Calculated properties

crystal; system; functional; remark; result
clean Si(001)-(2×1) surface; reaction SiH2Cl2(g) → SiHCl2* + H* (dissociative adsorption) at facing atoms of two dimer rows (bare Si and bare Si), periodic surface cell, 2.36 nm²; transition-state theory on HSE06-D3(BJ)//r²SCAN+rVV10; "r2SCAN+rVV10 missed its lab check on barriers; a state with two lone dangling bonds may have a lower, spin-polarized form"; "log10 of the rate of crossing the barrier in s⁻¹ (from the gas at 1 Torr, per free site, 600 °C) 4.0; log10 of the rate of crossing the barrier in s⁻¹ (from the gas at 1 Torr, per free site, 800 °C) 3.5; log10 of the rate of crossing the barrier in s⁻¹ (from the gas at 1 Torr, per free site, 1000 °C) 3.2; log10 of the rate constant of crossing the barrier in s⁻¹ (from the adsorbed state, 400 °C) 11.7; log10 of the rate constant of crossing the barrier in s⁻¹ (from the adsorbed state, 600 °C) 11.8; log10 of the rate constant of crossing the barrier in s⁻¹ (from the adsorbed state, 800 °C) 11.8"
Si₀.₅Ge₀.₅(001)-(2×1), clean surface; reaction Si2H6(g) → Si2H5* + H* (dissociative adsorption) at the two atoms of one dimer (bare Si and bare Si), periodic surface cell, 2.46 nm²; transition-state theory on HSE06-D3(BJ)//r²SCAN+rVV10; "r2SCAN+rVV10 missed its lab check on barriers; one random arrangement of the alloy"; "log10 of the rate of crossing the barrier in s⁻¹ (from the gas at 1 Torr, per free site, 600 °C) 4.0; log10 of the rate of crossing the barrier in s⁻¹ (from the gas at 1 Torr, per free site, 800 °C) 3.7; log10 of the rate of crossing the barrier in s⁻¹ (from the gas at 1 Torr, per free site, 1000 °C) 3.4; log10 of the rate constant of crossing the barrier in s⁻¹ (from the adsorbed state, 400 °C) 9.6; log10 of the rate constant of crossing the barrier in s⁻¹ (from the adsorbed state, 600 °C) 10.1; log10 of the rate constant of crossing the barrier in s⁻¹ (from the adsorbed state, 800 °C) 10.5"
OH-covered SiO₂ (0001) surface (α-quartz model) with 9.7 silanediol-type hydroxyls per nm², counted as OH; etch step (*O)2SiF2 + HF(g) → (*O)SiF3 + *OH (HF breaking the Si-O back bond), 1.44 nm^2 surface supercell; transition-state theory on HSE06-D3(BJ)//r²SCAN+rVV10; "r2SCAN+rVV10 missed its lab check on barriers; a higher saddle may lie on the way"; "log10 of the rate of crossing the barrier in s⁻¹ (from the gas at 1 Torr, per free site, 25 °C) -13.7; log10 of the rate of crossing the barrier in s⁻¹ (from the gas at 1 Torr, per free site, 250 °C) -6.9; log10 of the rate of crossing the barrier in s⁻¹ (from the gas at 1 Torr, per free site, 600 °C) -3.2; log10 of the rate constant of crossing the barrier in s⁻¹ (from the adsorbed state, 25 °C) -13.5; log10 of the rate constant of crossing the barrier in s⁻¹ (from the adsorbed state, 250 °C) -2.5; log10 of the rate constant of crossing the barrier in s⁻¹ (from the adsorbed state, 600 °C) 3.3"